We ran PET-MAD-S 1.6+D3(BJ) (machine-learned potential) on rock-salt CaSe (space group Fm-3m) and found that its volume is 25.7 Å³/atom.
We ran PET-OMat-S (machine-learned potential) on W2Mo (space group C2/m) and found that its formation energy is -0.01 eV/atom.
When a neutral W vacancy in WMoS2Se2 (space group P-6m2) (24-atom cell) is calculated with TPSS (remark: doubtful), the net spin moment of the cell is 0.001 μB.
When GeSi14Sn (space group P-4m2) is calculated with PBE0@PBE, the calculated widest gap near the Fermi level is 1.432 eV and the calculated gap between filled and empty levels is 1.432 eV.
When ilmenite lithium niobate is calculated with PET-OMat-S (machine-learned potential), the elastic constant C44 is 15.51 GPa, the Poisson's ratio (Hill average) is 0.326, the longitudinal speed of sound in a polycrystal is 5.354 km/s, the transverse speed of sound in a polycrystal is 2.720 km/s and the elastic Debye temperature is 400.6 K. In experiments on LiNbO3 (R3c), the Poisson's ratio is 0.25, the longitudinal speed of sound is 7.36 km/s (thickness mode of piezoelectric plate), the transverse speed of sound is 3.57 km/s and the Debye temperature is 503 K (diffraction, niobium-rich crystal, X-ray Debye-Waller factor).
We ran vdW-DF2 on CuZn (space group R-3m) and found that its density of states within about 0.4 eV of the Fermi level is 0.261 states/eV per atom.
We ran HSE06@PBE on the (110) surface plane of zinc-blende indium phosphide (22.8 Å film) and found that its calculated smallest direct gap is 1.587 eV. Experiment gives bulk InP (F-43m) a band gap of 1.41 eV (direct).
When Al4GeO8 (space group C2/m) is calculated with MACE-MPA-0 (machine-learned potential), the shear modulus (Hill average) is 95.33 GPa, the Young's modulus (Hill average) is 240.8 GPa, the Poisson's ratio (Hill average) is 0.263, the longitudinal speed of sound in a polycrystal is 8.764 km/s, the transverse speed of sound in a polycrystal is 4.969 km/s and the elastic Debye temperature is 758.3 K.
When a (001) slab of SnSe (tin selenide) (about 12 Å thick) is calculated with LDA, the ionization potential is 4.47 eV.
When a C-on-Ga substitution (C(Ga)) in 2H β-gallium selenide (1 in 16) is calculated with PBE+D3(BJ) (remark: doubtful: the moment doesn't fit the electron count, so bands are partly filled on this k-mesh), the net spin moment of the cell is 0.556 μB and the largest spin moment on one atom is 0.061 μB.
We ran PBE on AlBN2 (space group P3m1) and found that its volume is 8.3 Å³/atom.
When a Ge-on-Ga substitution (Ge(Ga)) in Al2GaP3 (space group Imm2) (under -2% of biaxial strain in the (100) plane ({110} on the underlying cubic axes), 1 in 5) is calculated with PBEsol, the lattice constant a is 3.785 Å, the lattice constant b is 3.937 Å, the lattice constant c is 16.04 Å, the mean distance from the doped site to its 4 nearest neighbours is 2.360 Å and the change in volume per atom is 0.561 %.